DFT results

According to HSE03, a substitutional sulfur impurity at the chlorine site in PtFr$_2$Cl$_6$ in Fm-3m (substitution level 1/24) (remark: doubtful) has a theoretical maximum bandgap in the neighbourhood of the Fermi energy of 1.554 eV.
At the DFT (r2SCAN) level, BiAu$_2$BaSb in P4/nmm shows an atomic volume of 27.9 Å3/atom.
According to PBEsol+U, Ti substituting for La in La2Sn2O7 in Fd-3m (1 in 8) has a cell spin magnetic moment of 1 μB and a maximum site-projected spin moment of 0.923 μB.
According to DFT (r2SCAN), a neutral phosphorus-on-gallium antisite defect (site 4 of 5) in Al$_2$Ga$_5$P$_7$ in R3m (42-atom supercell) has a mean outward relaxation of the nearest neighbours around the defect of 0.014 Å and a maximum host-atom displacement of 0.364 Å.
According to hybrid DFT (HSE06), the Al$_3$GaInP$_5$(100) surface in Imm2 (7.8 Å thick film) has a mean nearest-neighbour distance of 2.358 Å, a slab thickness between the outermost nuclei of 6.657 Å and a shortest interatomic distance of 2.328 Å.
According to hybrid DFT (HSE06), the LiSbS(010) surface in P2$_1$/m (10.9 Å thick film) has a work function Φ of 4.30 eV.
At the DFT (r2SCAN) level, Ru substituting for Fe in Mn2Fe2PtNi11 in P2/m (1 in 4) shows a DOS near E$_F$ (about ±0.4 eV) of 0.543 states/eV per atom, a DOS spin polarization near E$_F$ of -40.43 %, a cell spin magnetic moment of 42.65 μB and a maximum site-projected spin moment of 3.707 μB.
At the AM05 level, a substitutional zirconium impurity at the tantalum site in TaLiNa$_2$S$_4$ in P-42m (substitution level 1/4) shows a substitution energy E$_{sub}$ of 0.95 eV.
According to TPSSh, a neutral O vacancy (site 2 of 4) in Ge3PO4F3 in P1 (33-atom cell) has a theoretical maximum bandgap in the neighbourhood of the Fermi energy of 4.371 eV and a theoretical gap between the highest occupied and lowest unoccupied levels of 4.371 eV.
At the DSH level, NaAg3Al2B2S8 in C2 shows a median optical transition energy of 7.809 eV.
According to hybrid DFT (HSE06), the (100) surface of In3AsSSe2 in Pmn21 (6.2 Å film) has an electron affinity χ of 4.22 eV.
At the PET-OMat-S (machine-learned potential) level, the InFe$_2$Hf$_3$(110) surface in P4/mmm (12.9 Å thick film) shows a surface energy σ of 1.58 J m-2.